Calculated properties

AlZn2RhY4 [R-3m], (10-11) slab, terminated by Al over Y
functional: DFT-r2SCAN
vacuum work function: 3.73 eV

AlFe6Ge [P4/mmm], (100) slab, terminated by 4 Fe over Fe2AlGe
functional: DFT-r2SCAN
vacuum work function: 4.60 eV

LaMg3Zn2 [C2/m], (010) surface, ending in LaMg3Zn2 over LaMg3Zn2
functional: DFT-r2SCAN
vacuum work function: 3.55 eV

rock-salt EuS [Fm-3m], (110) surface, ending in half a plane of EuS over EuS
functional: r2SCAN+rVV10
vacuum work function: 2.40 eV
experimental value: EuS (cubic, Fm-3m): work function = 3.3 eV